Simulation summary

Within LC-ωPBE + transition-state theory with a kT/h prefactor, a Si dangling bond (backed by three O) near the interface of SiO2 on Si(001) (3.1 Å into the amorphous SiO2 from interface 1, total charge 0, reaction: Si• + H2 → Si-H + H) (remark: one path at one site in one model; the same calculation in HSE06 missed its lab check) is found to have a decadic logarithm of the forward rate constant in 1/s, corrected for zero-point energy, at 125 °C of 7.5 and a decadic logarithm of the forward rate constant in 1/s, corrected for zero-point energy, at 400 °C of 10.0.